First-principles data

Calculations on H2 adsorbed on amorphous SiO2 with 4.1 OH per nm², carrying the product of O-H* + Mo(PhEt)2 → O-Mo(PhEt)(PhEt·H)* (1.45 nm² cell, gas at 10 Pa) with transition-state theory on r2SCAN+rVV10 (remark: not checked against measurements; one patch of a glass that a learned potential made; the precursor's own reaction is doubtful; the slab has a lower form) yield a log10 θ$_{mol}$,eq (fractional, non-reactive) at 250 °C of -7.8.